{"compound": "ISF on (111) in a chemically disordered fcc Al0.917Li0.083 alloy", "system": "unsegregated", "method": "DFT (r2SCAN)", "remark": "rough", "expansion normal to the fault [Å]": 0.04}
{"compound": "otherwise H-covered Si(001)-2×1 with rebonded SB steps", "system": "reaction GeH3CH3(g) → GeH2CH3* + H* (dissociative adsorption) at two neighbouring rebonded atoms at a step's foot (bare Si and bare Si), 4.73 nm² cell", "method": "rev-vdW-DF2//r²SCAN+rVV10", "remark": "not checked against measurements", "adsorption energy before reaction (negative if bound) [eV]": -0.59, "reaction energy (from the separated reactants to the product) [eV]": -2.66}
{"compound": "4H-carborundum", "space_group": "No. 186", "system": "Co in an interstitial position (Co_{i}), 4H polytype, charge +1, spin 1, about C3v symmetry, nucleus: Si with 4 C at 1.81 to 1.98 Å and 1 Co at 2.12 Å, 2.12 Å from the atom with the most spin, mean of 3 alike", "method": "r²SCAN on HSE06 geometries", "net spin on the atom (in its Voronoi cell) [electrons]": 0.009}
{"compound": "the reaction Ti(NH3)I3* → Ti(NH2)I3* + H* on N/Ti-terminated TiN(100)", "method": "harmonic transition-state theory on optB88-vdW//rev-vdW-DF2", "remark": "the same calculation in rev-vdW-DF2 missed its lab check on barriers", "log10 of the forward rate constant in s⁻¹ (200 °C)": 8.1, "log10 of the forward rate constant in s⁻¹ (300 °C)": 8.9, "log10 of the forward rate constant in s⁻¹ (400 °C)": 9.4, "log10 of the backward rate constant in s⁻¹ (300 °C, per site at unit coverages)": 2.7}
{"compound": "h-BN-like Ga0.75Sc0.25N with 12.5% Y substitution on the cation sublattice, layers constrained to be planar", "system": "zero stress, one Ga30Sc12Y6N48 special quasirandom structure (SQS)", "method": "r²SCAN+rVV10", "remark": "not checked against measurements", "energy relative to the wurtzite phase [meV per formula unit]": 188.4}
{"compound": "aqueous cleavage of the Si-F bond of Si(OSiH3)3-F (a cluster model of fluorinated SiO2) by acid hydrolysis with H3O⁺", "system": "3 additional explicit H₂O, etchant at 1 mol L⁻¹, alternative pathway (associative) rather than the lowest found", "method": "ωB97M-V/SMD//B3LYP-D4", "remark": "this method missed its lab check; probably too high, as the hydronium must stay beside the bond", "Gibbs energy barrier at 25 °C (largest rise from the reactants or any minimum reached first) [kJ/mol]": 110.5}
{"compound": "Ni(CO)4/SiH2I2 thermal ALD of NiSi2 (Ni(CO)4 dosed first) on Si-terminated NiSi2(111)", "system": "doses: 10 Pa for 2 s then 100 Pa for 10 s, with 5 s purges", "method": "a mean-field microkinetic model on optB88-vdW//rev-vdW-DF2 (worse than guessing on published processes)", "remark": "this model missed its lab check; growth from the precursor alone may be false; the model has no sink for the precursor's carbon, so any that stays limits growth; saturation is unsure, as dense layers rebuild the surface; no growth of NiSi2, with solid SiO2 favoured; that may be false, as this functional puts deposition too far uphill; not yet steady", "net Ni growth per cycle (100 °C) [atoms/nm²]": 0.00, "net Si growth per cycle (100 °C) [atoms/nm²]": 0.0091}
{"compound": "a-InGaZnO4 (cooling rate 3 K/ps)", "system": "O atom (bonded to 1 In, 2 Ga and 1 Zn; 2.70 Å from the defect) at an O vacancy holding one H (charge +1; as H on metal; the missing O was bonded to 3 In; nearest metals In at 1.9 Å, In at 2.2 Å, In at 2.3 Å, Ga at 2.9 Å and Ga at 3.5 Å)", "method": "DFT (r2SCAN)", "remark": "such values missed their lab check; a learned potential made the glass", "quadrupole coupling C_Q of ¹⁷O [MHz]": 4.86, "field-gradient asymmetry η": 0.43}
{"compound": "gas-phase ion-pair dissociation e⁻ + FeI2 → FeI⁺ + I⁻ + e⁻", "method": "PBE0-D3(BJ)//ωB97X-D3(BJ)", "remark": "not checked against measurements", "thermochemical threshold energy at 0 K [eV]": 8.03}
{"compound": "gaseous BBr3(CO)⁻", "system": "doublet, anion of: tribromo(carbonyl)boron", "method": "ωB97X-D3(BJ)", "shortest B-Br distance (center to ligand) [Å]": 2.018, "longest B-Br distance (center to ligand) [Å]": 2.026, "B-C distance [Å]": 1.622, "smallest Br-B-Br angle [degrees]": 110, "largest Br-B-Br angle [degrees]": 111, "smallest Br-B-C angle [degrees]": 107}
{"compound": "tetragonal SrTiO3", "space_group": "I4/mcm", "system": "vacancy of O next to a vacancy of Ti, charge -1, spin 1/2, on the O site with 4 Sr and 2 Ti at a mean 2.49 Å, about C1 symmetry, nucleus: Sr with 11 O at 2.51 to 2.84 Å, 2.51 Å from the atom with the most spin", "method": "hybrid DFT (HSE06)", "remark": "this charge is never the stable one; some of the distortion may be the host's own; the isotropic part lacks core polarization", "isotropic ⁸⁷Sr hyperfine coupling a [MHz]": 2.69, "axial ⁸⁷Sr hyperfine coupling b (A∥ = a + 2b) [MHz]": -0.20}
{"compound": "the gas-phase ion-pair formation e⁻ + GeFI2 → GeI2⁺ + F⁻ + e⁻", "method": "r²SCAN-D4//ωB97X-D3(BJ)", "remark": "not checked against measurements", "thermochemical threshold energy at 0 K [eV]": 9.12}
{"compound": "Sm:ZrO2 in the antipolar Pbca phase, 18.8 cation% Sm, with compensating V_O on 4.69% of O sites", "system": "zero stress, one Zr26Sm6O61 special quasirandom structure (SQS)", "method": "r²SCAN+rVV10", "remark": "a more distorted form of the stress-free antipolar phase is lower", "effective coordination number of Sm": 6.9, "mean bond length of Sm [Å]": 2.362, "effective coordination number of Zr": 6.5, "mean bond length of Zr [Å]": 2.139, "effective coordination number of O": 3.3, "mean bond length of O [Å]": 2.163}
{"compound": "Ir monomer on bare RuAl(110)", "method": "r²SCAN+rVV10", "remark": "this method missed its lab check on barriers; the program warned about an electronic state; the slab's magnetism may be an artefact", "hopping diffusion barrier in the easiest direction [eV]": 0.665}
{"compound": "Ir", "space_group": "Fm-3m", "system": "slip by 1/6[11-2] on (111), under 3% tensile strain along the plane's normal, counting the work against that constant stress", "method": "RPBE on r²SCAN geometries", "remark": "not checked against measurements", "unstable stacking fault energy (relaxed only along the normal) [mJ/m²]": 482, "fault energy after the whole slip (relaxed only along the normal) [mJ/m²]": 314}
{"compound": "a single Rh adatom on one layer of pseudomorphic Rh on Cu(111)", "method": "r²SCAN+rVV10", "remark": "not checked against measurements; the slab's magnetism may be an artefact; the added element's arrangement is assumed", "hopping diffusion barrier in the easiest direction [eV]": 0.094}
{"compound": "the gas-phase dissociative ionization e⁻ + WOF4(AsH3) → WOF3(AsH3)⁺ + F + 2 e⁻", "method": "PBE0-D3(BJ)//ωB97X-D3(BJ)", "remark": "not checked against measurements", "thermochemical threshold energy at 0 K [eV]": 12.49}
{"compound": "SnF3(PH3) + F channel of gas-phase SnF4(PH3) dissociation", "method": "r²SCAN-D4//ωB97X-D3(BJ)", "remark": "not checked against measurements", "bond dissociation energy at 0 K [eV]": 4.64}
{"compound": "perovskite SrHfO3 with 2 La for Sr and 1 Sr vacancy in 8 formula units", "system": "lowest arrangement found, stress-free, space group Pm, pseudocubic axes a ≤ b ≤ c, single domain at 0 K and fixed strain", "method": "DFT (LDA)", "remark": "the same calculation in r2SCAN+rVV10 missed its lab check", "mean static permittivity": 27.4, "static permittivity along a": 30.3, "static permittivity along b": 28.1, "static permittivity along c": 23.8}
{"compound": "diamond-cubic Ge", "space_group": "Fd-3m", "system": "Sb on Ge's site next to interstitial H, at the measured lattice, charge 0, C3v symmetry", "method": "RPBE", "remark": "the cell may be too small", "bond length H-Ge (at the defect, 64-site cell, one k-point) [Å]": 1.616}
{"compound": "β-ZrF4(100)", "system": "reaction Zr* + 4 F* + Al(CH3)3(g) → Zr vacancy + ZrF3(CH3)(g) + AlF(CH3)2(g) at a top Zr atom (originally bonded to 6 F), 1.54 nm² cell", "method": "r²SCAN+rVV10", "remark": "this method missed its lab check on which materials etch", "overall reaction energy per atom removed [eV]": 3.67}
{"compound": "amorphous HfO2 film surface with an areal OH density of 6.7/nm²", "system": "HfCl4 adsorbed on a full inhibitor layer of (dimethylamino)trimethylsilane (bound by SiMe3(NMe2) + H* → SiC3H9* + C2H7N; 2.5 per nm²), supercell area of 1.19 nm²", "method": "optB88-vdW//r²SCAN+rVV10", "remark": "not checked against measurements; one patch of a glass that a learned potential made", "molecular adsorption energy (negative if bound) [eV]": -1.13}
{"compound": "cation–anion codoped Pca2₁ HfO2 (Al on 6.25% of cation sites, F on 3.12% of anion sites)", "system": "no applied stress, one quasirandom Hf30Al2O62F2 supercell, single-domain homogeneous reversal, Pbcm-mediated, O crossing from one side of the cation planes to the other", "method": "r²SCAN+rVV10", "remark": "this method missed its lab check; real films switch at far lower fields", "intrinsic coercive field from the path's steepest slope (forward) [MV/cm]": 15.6, "intrinsic coercive field from the path's steepest slope (backward) [MV/cm]": 13.7}
{"compound": "F occupying the oxygen site in amorphous 2:1:1 In-Ga-Zn oxide", "system": "oxygen site, original nearest neighbors: Ga 1.87 Å, In 2.05 Å, In 2.14 Å", "method": "DFT (r2SCAN)", "remark": "a learned potential made the glass; not checked against measurements; one site in one model", "reaction energy of filling the O vacancy (negative if favourable) (from ½F2, charge 0 when empty and +1 when filled, Fermi level at the conduction band minimum) [eV]": -4.37, "reaction energy of filling the O vacancy (negative if favourable) (from ½F2, charge +2 when empty and +1 when filled, Fermi level at the conduction band minimum) [eV]": -4.89}
{"compound": "near-interface dangling-bond defect on a Si atom bonded to three O atoms, in SiO2 on the polar (0001)/(000-1) surfaces of 4H-SiC", "system": "d = 4.6 Å into a-SiO2 from interface 1, 4H-SiC(0001) Si face / a-SiO2", "method": "DFT (r2SCAN)", "remark": "one site in one model; the same calculation in HSE06 missed its lab check", "transition level above valence band of 4H-SiC (+1/0) [eV]": 1.50}
{"compound": "one Si atom in Ru(10-11) (substitutional site, top surface layer)", "method": "rev-vdW-DF2", "height of Si above the clean surface's top atoms [Å]": -0.04, "displacement of Si from the lattice site [Å]": 0.06, "distance from Si to the nearest Ru [Å]": 2.57, "Bader charge of Si [e]": 0.23, "largest displacement of a host atom [Å]": 0.06}
{"compound": "AlCl3 on hydroxylated α-Al2O3(0001) with 15.3 bridging OH per nm²", "system": "0.73 intact molecules per nm²", "method": "HSE06-D3//r²SCAN+rVV10", "remark": "not checked against measurements", "adsorption energy (against half a free Al2Cl6 molecule) [eV]": -2.01}
{"compound": "transition state for gas-phase abstraction from SiH3Cl by atomic hydrogen to give SiH3 and HCl", "system": "via the spin-doublet route", "method": "ωB97X-D3(BJ)", "magnitude of the imaginary frequency [cm-1]": 712, "Si-H distance (additional bond between the two reactants) [Å]": 3.85, "Si-H Mayer bond order (additional bond between the two reactants)": 0.16, "total Hirshfeld charge on the first reactant's atoms [e]": -0.03, "net spin population on the first reactant's atoms": 0.63}
{"compound": "gaseous FeCp(SiH3)(CO)", "system": "name: carbonyl(cyclopentadienyl)(silyl)iron", "method": "ωB97M-V//ωB97X-D3(BJ)", "change in the anion's energy on relaxing from the neutral's geometry [eV]": -0.27}
{"compound": "bare Cu(111) versus methylated amorphous SiO2 (a model of SiOCH), with 2.8 Si-CH3 and 1.4 OH per nm²", "system": "initial uptake of RuO4 after the inhibitor CF3COOH (100 Pa; a layer with a one-molecule gap in each cell wherever it stays), partial pressure of the precursor: 10 Pa", "method": "transition-state theory on r²SCAN+rVV10 (no better than guessing on published processes)", "remark": "this method missed its lab check on sticking probabilities; first steps on ideal surfaces, not a film's selectivity; one patch of a glass that a learned potential made; the slab may have a lower form; this approach missed its lab check on selectivity; uptake on Cu(111) is rough; uptake on SiOCH may be too low", "log10 of the uptake rate on Cu(111) over that on SiOCH (150 °C)": 13.2, "log10 of the uptake rate on Cu(111) over that on SiOCH (250 °C)": 11.5, "log10 of the uptake rate on Cu(111) over that on SiOCH (350 °C)": 10.2}
{"compound": "yttrium- and scandium-doped Pca2_1 Hf0.5Zr0.5O2 with the two dopants on 6.25% and 6.25% of the cation sites respectively and 3.12% of the O sites vacant for charge compensation", "system": "no applied stress, one quasirandom Hf14Zr14Y2Sc2O62 supercell, single-domain homogeneous reversal, Pbcm-mediated, O crossing from one side of the cation planes to the other", "method": "HSE06 on r²SCAN+rVV10 geometries", "remark": "not checked against measurements; the polar phase is strongly distorted", "switching barrier [meV per formula unit]": 190.9}
{"compound": "zinc-blende ZnS", "space_group": "No. 216", "system": "pair made of H in an interstitial position and a Na-on-Zn substitution (H_{i}–Na_{Zn}), charge 0, C3v symmetry, local vibrational mode: the highest of 8, mainly a stretch of S-H", "method": "DFT (r2SCAN)", "share of the mode's kinetic energy (on the defect's H)": 0.97, "share of the mode's kinetic energy (on an S 1.35 Å from the defect's H)": 0.03, "angle of the motion from a ⟨111⟩ direction (for the defect's H) [degrees]": 0}